BaMgPd₂Al₂ (P3̄m1) / PET-MAD-S 1.6 (machine-learned potential) / single-crystal elastic constant C44: 19.36 GPa / Hill-averaged Poisson ratio: 0.299 / longitudinal sound velocity v_l (polycrystalline): 4.238 km s⁻¹ / transverse acoustic velocity v_T in polycrystalline form: 2.270 km s⁻¹ / Debye temperature derived from elastic moduli: 268.5 K